trigonal As₄Ba₃Cu₂Mg₂ in P3̄m1, on the lattice of Ba3Mg2Cu2Sb4 by SevenNet-l3i5+D3(BJ) (machine-learned potential) → C44 16.04 GPa, ν_VRH 0.160
rhombohedral Al₄Co₂Pt in R3m, R3m order with 75% unlike pairs by PET-OMat-S (machine-learned potential) → K0 147 GPa
cubic cesium nickel fluoride in Pm3̄m by r2SCAN → ρ 5.668 g cm⁻³, mean distance to the closest neighbouring atom 2.261 Å, cell parameter a 4.176 Å, ⟨d⟩ from the Cs site to its 12 NNs 2.953 Å
Ag7Pt2 in I4/mmm by EAM (force field) → K0 119 GPa
monoclinic digallium pentatelluride in C2/m by PBEsol → near-Fermi-level density of states (DOS, window half-width ≈ 0.2 eV) 0.440 states/eV per atom
Sn2TiSe3Te3 in P3m1 by rev-vdW-DF2 → optical reflectivity at a wavelength of 589 nm 39.83 %, optical constant n at 589 nm 3.077, optical constant n at 193 nm 1.122, imaginary refractive index (193 nm) 1.822
PtIn2GeO6 in R3 by vdW-DF2 → average volume per atom 13.9 Å³/atom
Ga8Te3Se5 in P3m1, +3% biaxial strain in the (0001) plane by GLLB-SC → calculated energy band gap 0.39 eV